Calculated properties

We ran r²SCAN+rVV10 with HSE06 band edges on YZn (110) [Pm-3m]/SrCu2O2 (100) [I4_1/amd] (remark: this method failed a lab check: a barrier's change between two metals on one substrate) and found that its electron Schottky barrier is 0.94 eV and its hole Schottky barrier is 2.16 eV.